DFT results

compound & system & method & remark & adsorption-induced vacuum level shift ΔE$_{vac}$ (relative to the surface without adsorbate) [eV] \\
\hline
am-InGaZnO$_4$ with a surface OH concentration of 6.9 per nm² & reacted SiHCl3 (split into Cl2HSi (on O) and Cl (on Ga)), surface coverage 0.86 nm⁻² & r2SCAN on r2SCAN+rVV10 geometries & one small patch, and a learned potential made the glass; the surface is metastable, as it has a lower form; other products may be lower & 0.23 \\